{"formula": "Al2OSc6", "sg": "Fm-3m, #225", "case": "substitutional sulfur on the oxygen site (S_O), 1 out of 4", "xc": "DFT-HSE06", "near-Fermi-level density of states (DOS, window half-width ≈ 0.4 eV) [states/eV per atom]": 0.786}
{"formula": "CrMo2NPt", "sg": "P4/mmm, #123", "case": "neutral chromium vacancy defect (v_Cr), 30-atom supercell", "xc": "r2SCAN+rVV10", "remark": "doubtful", "near-Fermi-level density of states (DOS, window half-width ≈ 0.4 eV) [states/eV per atom]": 0.735, "near-E_F spin polarization [%]": -2.95, "total spin magnetic moment of the cell [μB]": 3.975, "largest single-site spin moment (m_max) [μB]": 2.358}
{"formula": "HfTiCu", "sg": "P4/mmm", "case": "Zr substituting for Hf, 1 in 8", "xc": "DFT-HSE06", "near-Fermi-level density of states (DOS, window half-width ≈ 0.4 eV) [states/eV per atom]": 0.432}
{"formula": "Mo11V(001)", "sg": "Immm, #71", "case": "slab thickness = 19.8 Å", "xc": "DFT-HSE06", "near-Fermi-level density of states (DOS, window half-width ≈ 0.2 eV) [states/eV per atom]": 0.518}